{"formula": "erbium ruthenium germanide ErRuGe", "sg": "Pnma, orthorhombic", "xc": "r2SCAN", "magnitude of the Ge quadrupole coupling constant [MHz]": 27.8, "highest NQR transition frequency for Ge [MHz]": 4.62}
{"formula": "C24H28B2N16O2Sr", "sg": "P-1, triclinic", "xc": "r2SCAN+rVV10", "magnitude of the B quadrupole coupling constant [MHz]": 0.058, "highest NQR transition frequency for B [MHz]": 0.031, "principal EFG component V_zz at the O site [×10²¹ V/m²]": -11.5, "(V_xx − V_yy)/V_zz at the O site": 0.86, "magnitude of the O quadrupole coupling constant [MHz]": 7.11, "highest NQR transition frequency for O [MHz]": 1.92}
{"formula": "intermetallic Ca2IrIn3", "sg": "P63/mmc, hexagonal", "xc": "r2SCAN", "magnitude of the In quadrupole coupling constant [MHz]": 274, "highest NQR transition frequency for In [MHz]": 45.5}
{"formula": "C15H13Cl2NOS", "sg": "P-1", "xc": "r2SCAN+rVV10", "magnitude of the N quadrupole coupling constant [MHz]": 4.96, "highest NQR transition frequency for N [MHz]": 3.78, "principal EFG component V_zz at the S site [×10²¹ V/m²]": 17.9, "(V_xx − V_yy)/V_zz at the S site": 0.67, "magnitude of the S quadrupole coupling constant [MHz]": 30.0, "highest NQR transition frequency for S [MHz]": 16.1}
{"formula": "NaK2SbF6", "sg": "P21/c, monoclinic", "xc": "r2SCAN", "magnitude of the Na quadrupole coupling constant [MHz]": 0.346, "highest NQR transition frequency for Na [MHz]": 0.176, "principal EFG component V_zz at the Sb site [×10²¹ V/m²]": 0.96, "(V_xx − V_yy)/V_zz at the Sb site": 0.79, "magnitude of the Sb quadrupole coupling constant [MHz]": 12.7, "highest NQR transition frequency for Sb [MHz]": 3.47}
{"formula": "rubidium calcium cadmium phosphide Rb2CaCdP2", "sg": "Ibam, orthorhombic", "xc": "r2SCAN+rVV10", "magnitude of the Ca quadrupole coupling constant [MHz]": 2.71, "highest NQR transition frequency for Ca [MHz]": 0.579, "principal EFG component V_zz at the Cd site [×10²¹ V/m²]": -3.21, "(V_xx − V_yy)/V_zz at the Cd site": 0.78, "principal EFG component V_zz at the P site [×10²¹ V/m²]": -5.32, "(V_xx − V_yy)/V_zz at the P site": 0.60}
{"formula": "barium neodymium molybdenum oxide Ba2NdMoO6", "sg": "C2/m, monoclinic", "xc": "r2SCAN+U", "magnitude of the Mo quadrupole coupling constant [MHz]": 3.49, "highest NQR transition frequency for Mo [MHz]": 1.04}
{"formula": "Ni2CuIn", "sg": "Pmmn", "xc": "r2SCAN", "magnitude of the Cu quadrupole coupling constant [MHz]": 3.47, "highest NQR transition frequency for Cu [MHz]": 1.87, "principal EFG component V_zz at the In site [×10²¹ V/m²]": -2.21, "(V_xx − V_yy)/V_zz at the In site": 0.47, "magnitude of the In quadrupole coupling constant [MHz]": 41.2, "highest NQR transition frequency for In [MHz]": 6.75}
{"formula": "intermetallic Ta2PdAl3", "sg": "P63/mmc, hexagonal", "xc": "r2SCAN", "magnitude of the Pd quadrupole coupling constant [MHz]": 95.0, "highest NQR transition frequency for Pd [MHz]": 28.5, "principal EFG component V_zz at the Al site [×10²¹ V/m²]": -0.87, "(V_xx − V_yy)/V_zz at the Al site": 0.54, "magnitude of the Al quadrupole coupling constant [MHz]": 3.07, "highest NQR transition frequency for Al [MHz]": 0.878}
{"formula": "thallium cadmium vanadium fluoride TlCdVF6", "sg": "Imma, orthorhombic", "xc": "r2SCAN+U", "magnitude of the V quadrupole coupling constant [MHz]": 9.43, "highest NQR transition frequency for V [MHz]": 2.02}
{"formula": "intermetallic LaNi4Ga8", "sg": "I4/mmm, tetragonal", "xc": "r2SCAN", "magnitude of the Ni quadrupole coupling constant [MHz]": 10.1, "highest NQR transition frequency for Ni [MHz]": 5.03}
{"formula": "barium palladium bismuth arsenide BaPd2BiAs", "sg": "P21/m, monoclinic", "xc": "r2SCAN", "magnitude of the Bi quadrupole coupling constant [MHz]": 252, "highest NQR transition frequency for Bi [MHz]": 41.9, "principal EFG component V_zz at the As site [×10²¹ V/m²]": -13.0, "(V_xx − V_yy)/V_zz at the As site": 0.21, "magnitude of the As quadrupole coupling constant [MHz]": 97.8, "highest NQR transition frequency for As [MHz]": 49.3}